Sb2XeF14 (P-1): calculated and measured properties

Density. Calculations give 4.35 g/cm³ with r²SCAN+rVV10. In the lab it is 3.98 g/cm³ (single crystal, calculated from X-ray cell, X-ray diffraction).